With rev-vdW-DF2, we obtain for W(CH3)6* → W(CH3)5* + CH3* on tetragonal WSi2(112) (Si-terminated) with 6.4 Cl/nm² preadsorbed (1.24 nm² cell) (remark: this method missed its lab check on clean surfaces' barriers; the layer has a lower arrangement that the search missed; the surface itself rearranges; the layer rearranges into a higher form than its reference, and a lower one may exist; may include a further rebuilding of the surface; any barrier to entering the layer is left out; no saddle, as the path falls straight to the products; further bonds break past the saddle) a barrier along the proposed path, relative to the gas-phase reactant of -0.36 eV. With RPBE//rev-vdW-DF2, we obtain for N2O* dissociation to NO* + N* on O/Mo(110) with 10.7 O atoms/nm² (1.12 nm² cell) (remark: the layer has a lower arrangement that the search missed; the barrier may be far too high, as the path may not begin at the reactant's lowest pose; the layer rearranges into a higher form than its reference, and a lower one may exist; the barrier may be far too high, as the top wasn't joined to the reactant; no saddle, as the path falls straight to the products) a barrier along the proposed path, relative to the gas-phase reactant of 0.01 eV. Calculations on Cl loss from MoO2Cl2* to give MoO2Cl* and Cl* on the Si-terminated (112) facet of tetragonal-phase MoSi2 already covered by 4.8 Cl adatoms per nm² (1.24 nm² cell) with RPBE//rev-vdW-DF2 (remark: the surface itself rearranges; the layer rearranges into a higher form than its reference, and a lower one may exist; no saddle, as the path falls straight to the products; the top lies below the separated reactants or products) yield a barrier along the proposed path, relative to the gas-phase reactant of 0.20 eV.